Calculated properties

Sn₃Se₄ [C2/m, No. 12], (0 0 1) face, d_slab = 18.6 Å by DFT (PBEsol) => work function φ 4.98 eV
Sn₂Ge₃Si₇ [Pm, No. 6], phosphorus substituting for germanium (site 2 of 3), 1 in every 6 substituted by BEEF-vdW (remark: doubtful: it includes the strain energy of another functional's geometry) => substitution energy E_sub 0.56 eV
MoNi₉Ga₂ [P4/mmm, No. 123], neutral antisite molybdenum on the gallium sublattice, 48 atoms per supercell, pure elements as reference by PET-OMat-S (machine-learned potential) => defect formation energy 1.17 eV
ScZrIn [P63/mmc], (10-10) surface, 13.0 Å film by rev-vdW-DF2 => work function φ 3.76 eV
Zn₂NI [Pnma, No. 62], (1 0 0) face, d_slab = 9.5 Å by HSE06 hybrid DFT => EA 4.12 eV
Au₄In [I4/m, No. 87], (1 0 0) face, d_slab = 13.2 Å by HSE06 hybrid DFT => DOS within ~0.2 eV of EF 0.222 states/eV per atom
RuRhCoAl₃ [P3m1, No. 156], (112̄0) face, d_slab = 6.2 Å by r2SCAN meta-GGA => average distance from each atom to its closest neighbor 2.492 Å, geometric slab thickness excluding atomic radii 4.209 Å, separation of the closest pair of atoms 2.438 Å
YPtSn [P6̄2m, No. 189] by r2SCAN meta-GGA => computed VBM–CBM gap 0.00 eV
Y4CuZn2Ga [R-3m], (11-20) surface, 9.9 Å film by HSE06 hybrid DFT (remark: doubtful: it includes the strain energy of another functional's geometry) => γ_surf 1.14 J m-2
Ir₂Co₂NiAl₅ [P2/m, No. 10] by DFT (PBEsol) => computed VBM–CBM gap 0.00 eV
HfSb2 [P4/nmm], Zr substituting for Hf, 1 in 8 by r2SCAN+SOC => DOS within ~0.4 eV of EF 0.321 states/eV per atom
HfTaNb₂C₄ [R3m, No. 160], (112̄0) face, d_slab = 7.9 Å by HSE06 hybrid DFT => computed VBM–CBM gap 0.00 eV
Mn₂Co₂SiGe [P6̄m2, No. 187], (112̄0) face, d_slab = 6.0 Å by DFT (PBEsol) => average distance from each atom to its closest neighbor 2.364 Å, geometric slab thickness excluding atomic radii 4.445 Å, separation of the closest pair of atoms 2.278 Å
CaRuFeSi2 [I-4m2], Co substituting for Fe, 1 in 5 by MACE-MPA-0 (machine-learned potential) => substitution energy E_sub -0.50 eV
Hg2SSe [I-42d], neutral S vacancy, 32-atom cell, from the pure elements by HSE06 hybrid DFT (remark: doubtful: it includes the strain energy of another functional's geometry) => defect formation energy 2.29 eV
HfSnGe₂O₈ [Imm2, No. 44] by HISS => computed VBM–CBM gap 4.64 eV